- PtHgCl6 [C2/m], ε_[001] = -3%, uniaxial: RS-DDH calculated band gap Eg 3.1 eV